Computed values

With r2SCAN+U, we obtain for BaMn(PO4)2 [C2/m] an elastic modulus c46 of -5.6 GPa.